Calculated properties

| Formula | Functional | Remark | Segregation energy from its most stable site in bulk Mo (negative if bound) [eV] |
|---|---|---|---|
| grain-boundary diffusion of W in the bcc Mo Σ13 (510)[001] symmetric tilt boundary | RPBE | the same calculation in r2SCAN missed its lab check | 0.00 |